Relaxed structures from a DFT study of interstitial Zn in InAl3P4 (P-43m)

They can include metastable forms and reference structures, such as a clean host or a free molecule. Learned potentials proposed many of the starting structures, and made any amorphous part.

A periodic cell (Al18In6P24Zn, charge +1, net moment 1 μB), relaxed in HSE06:
49
Lattice="-5.5794 -5.5794 5.5794 -5.5794 5.5794 5.5794 -5.5794 0 -11.1589" pbc="T T T"
P -7.041 1.429 -7.062
Al -8.363 -2.796 -5.673
In -5.49 0.058 -5.67
Al -8.359 2.768 -5.608
P -9.732 -4.191 -4.187
P -6.974 -1.424 -4.182
P -9.704 1.455 -4.161
Al -11.222 -2.801 -2.818
Zn -8.357 -2.816 -2.814
Al -2.763 -0.021 -2.799
Al -8.35 0.077 -2.809
Al -11.15 2.769 -2.815
Al -5.554 2.77 -2.801
P -12.605 1.436 -1.49
P -7 1.456 -1.453
P -9.69 4.068 -1.467
P -4.09 -1.455 -1.45
P -9.724 -1.425 -1.438
In -5.553 -0.014 -0.011
In -11.21 0.059 0.049
Al -8.344 2.767 -0.005
Al -8.341 -2.797 0.056
P -12.591 -1.507 1.429
P -9.666 1.428 1.448
P -4.105 1.439 1.43
P -9.679 -4.141 1.454
P -6.998 -1.453 1.454
P -7.027 4.093 1.458
Al -5.564 -2.814 2.772
Al -13.932 -0.099 2.772
Al -8.335 -0.018 2.791
Al -2.789 -0.019 2.752
Al -11.063 2.78 2.783
Al -5.562 2.755 2.771
P -7.019 -4.145 4.099
P -9.664 -1.489 4.096
P -4.128 -1.454 4.089
P -12.552 1.391 4.147
P -7.019 1.441 4.113
P -4.097 4.09 4.085
In -5.634 5.467 5.486
Al -8.348 -2.819 5.56
In -11.071 -0.111 5.631
In -5.571 -0.013 5.552
Al -8.358 2.759 5.566
P -7.034 -1.453 6.995
P -9.69 1.433 7.025
P -7.039 4.092 7.026
Al -8.364 -0.021 8.342

A periodic cell (Al18In6P24Zn), relaxed in HSE06:
49
Lattice="-5.5794 -5.5794 5.5794 -5.5794 5.5794 5.5794 -5.5794 0 -11.1589" pbc="T T T"
P -7.059 -1.444 -9.673
P -7.067 1.471 -7.035
P -9.71 4.126 -7.014
Al -8.437 -2.727 -5.587
In -5.587 0.062 -5.579
Al -8.381 2.787 -5.554
P -9.763 -4.13 -4.133
P -7.028 -1.398 -4.129
P -9.744 1.477 -4.108
Al -11.208 -2.815 -2.822
Al -2.782 0.032 -2.768
Al -8.337 0.072 -2.823
Al -11.198 2.78 -2.767
Al -5.61 2.786 -2.786
Al -5.571 -2.722 -2.714
P -9.564 -1.587 -1.595
P -7.031 -4.134 -1.393
P -4.105 -1.398 -1.407
P -12.617 1.433 -1.422
P -7.056 1.484 -1.415
P -9.755 4.089 -1.405
In -10.972 -0.172 -0.19
Al -8.34 -2.818 0.046
In -5.593 0.034 0.031
In -0.041 -0.014 -0.006
Al -8.396 2.785 0.045
Zn -12.492 1.313 1.346
P -12.604 -1.434 1.44
P -9.708 -4.111 1.479
P -7.052 -1.424 1.473
P -9.741 1.433 1.466
P -4.141 1.5 1.468
P -7.061 4.133 1.481
Al -5.604 -2.759 2.798
Al -8.389 0.011 2.818
Al -2.818 0.031 2.782
Al -5.6 2.815 2.813
Al -14.031 -0.009 2.867
P -7.046 -4.09 4.144
P -9.732 -1.451 4.128
P -4.171 -1.398 4.112
P -7.069 1.489 4.135
Al -8.388 -2.757 5.588
In -11.152 -0.012 5.624
In -5.622 0.033 5.589
Al -8.384 2.812 5.614
P -7.061 -1.429 7.049
P -9.72 1.479 7.065
Al -8.395 0.013 8.387

A periodic cell (Al18In6P24Zn, charge +2), relaxed in DD-RSH-CAM:
49
Lattice="-5.5794 -5.5794 5.5794 -5.5794 5.5794 5.5794 -5.5794 0 -11.1589" pbc="T T T"
P -7.058 1.428 -7.051
Al -8.356 -2.804 -5.695
In -5.488 0.056 -5.676
Al -8.373 2.771 -5.601
P -9.73 -4.188 -4.185
P -6.975 -1.435 -4.18
P -9.702 1.44 -4.16
P -12.61 4.098 -4.121
Al -11.248 -2.804 -2.815
Zn -8.363 -2.815 -2.813
Al -2.76 -0.019 -2.794
Al -8.351 0.078 -2.806
Al -11.142 2.767 -2.827
Al -5.559 2.768 -2.789
P -4.082 -1.465 -1.457
P -12.597 1.429 -1.509
P -7 1.443 -1.455
P -9.688 4.067 -1.469
P -9.729 -1.437 -1.433
In -5.548 -0.021 -0.011
Al -8.332 2.769 -0.012
Al -8.346 -2.802 0.079
In -11.215 0.059 0.058
P -12.591 -1.511 1.431
P -9.647 1.43 1.44
P -4.111 1.445 1.438
P -9.688 -4.151 1.471
P -7.003 -1.459 1.454
P -7.033 4.098 1.453
Al -5.562 -2.808 2.771
Al -13.93 -0.11 2.771
Al -8.33 -0.017 2.79
Al -2.793 -0.016 2.752
Al -11.041 2.777 2.78
Al -5.563 2.761 2.771
P -7.029 -4.117 4.098
P -9.671 -1.482 4.086
P -4.118 -1.461 4.088
P -12.556 1.397 4.146
P -7.015 1.445 4.106
In -5.573 -0.021 5.549
In -5.651 5.474 5.471
Al -8.365 -2.815 5.564
In -11.056 -0.103 5.644
Al -8.339 2.765 5.561
P -7.041 -1.461 6.998
P -9.678 1.462 7.023
Al -8.367 -0.019 8.336
P -9.671 -1.483 9.667

A periodic cell (Al18In6P24Zn, charge +1, net moment 1 μB), relaxed in DD-RSH-CAM:
49
Lattice="-5.5794 -5.5794 5.5794 -5.5794 5.5794 5.5794 -5.5794 0 -11.1589" pbc="T T T"
P -7.045 1.428 -7.064
Al -8.362 -2.799 -5.676
In -5.485 0.066 -5.674
Al -8.359 2.766 -5.607
P -9.736 -4.194 -4.19
P -6.972 -1.422 -4.185
P -9.704 1.456 -4.161
Al -11.224 -2.803 -2.817
Zn -8.357 -2.817 -2.813
Al -2.76 -0.022 -2.795
Al -8.35 0.082 -2.809
Al -11.15 2.767 -2.815
Al -5.555 2.768 -2.8
P -4.089 -1.456 -1.453
P -12.609 1.435 -1.495
P -7.001 1.456 -1.453
P -9.688 4.065 -1.469
P -9.726 -1.422 -1.435
In -5.551 -0.014 -0.009
Al -8.345 2.765 -0.006
Al -8.342 -2.799 0.058
In -11.215 0.067 0.054
P -12.591 -1.51 1.43
P -4.104 1.443 1.432
P -9.676 -4.142 1.46
P -7.001 -1.454 1.455
P -9.661 1.427 1.45
P -7.032 4.091 1.46
Al -5.564 -2.811 2.772
Al -13.931 -0.1 2.772
Al -8.333 -0.019 2.794
Al -2.792 -0.019 2.751
Al -11.06 2.778 2.782
Al -5.562 2.758 2.77
P -7.02 -4.139 4.098
P -9.662 -1.492 4.091
P -4.125 -1.455 4.088
P -7.02 1.446 4.111
P -4.093 4.087 4.083
P -12.548 1.388 4.151
In -5.573 -0.013 5.55
In -5.64 5.461 5.48
Al -8.349 -2.816 5.561
In -11.065 -0.117 5.637
Al -8.356 2.763 5.565
P -7.035 -1.454 6.998
P -9.688 1.44 7.025
P -7.041 4.09 7.031
Al -8.368 -0.022 8.338

A periodic cell (Al18In6P24Zn), relaxed in DD-RSH-CAM with forces of up to 0.11 eV/Å left:
49
Lattice="-5.5794 -5.5794 5.5794 -5.5794 5.5794 5.5794 -5.5794 0 -11.1589" pbc="T T T"
P -7.058 -1.445 -9.668
P -7.069 1.472 -7.036
P -9.706 4.122 -7.015
Al -8.447 -2.719 -5.596
In -5.589 0.063 -5.576
Al -8.379 2.785 -5.551
P -9.753 -4.13 -4.132
P -7.03 -1.411 -4.127
P -9.742 1.477 -4.105
Al -11.207 -2.819 -2.824
Al -2.778 0.036 -2.767
Al -8.334 0.07 -2.826
Al -11.201 2.775 -2.765
Al -5.612 2.784 -2.787
Al -5.561 -2.714 -2.704
P -9.555 -1.596 -1.605
P -7.032 -4.133 -1.404
P -4.094 -1.392 -1.402
P -12.623 1.433 -1.418
P -7.06 1.484 -1.417
P -9.761 4.078 -1.4
In -10.964 -0.177 -0.198
Al -8.339 -2.822 0.043
In -5.594 0.037 0.033
In -0.039 -0.016 -0.006
Al -8.397 2.78 0.048
Zn -12.494 1.315 1.348
P -12.605 -1.43 1.441
P -9.706 -4.11 1.481
P -7.058 -1.425 1.472
P -9.745 1.434 1.471
P -4.14 1.507 1.468
P -7.064 4.132 1.482
Al -5.607 -2.757 2.795
Al -8.388 0.01 2.819
Al -2.818 0.035 2.778
Al -5.6 2.819 2.813
Al -14.04 -0.019 2.876
P -7.046 -4.085 4.145
P -9.731 -1.455 4.123
P -4.175 -1.391 4.102
P -7.072 1.494 4.132
Al -8.388 -2.753 5.588
In -11.151 -0.013 5.622
In -5.625 0.035 5.589
Al -8.381 2.814 5.617
P -7.061 -1.43 7.053
P -9.72 1.483 7.066
Al -8.398 0.012 8.387
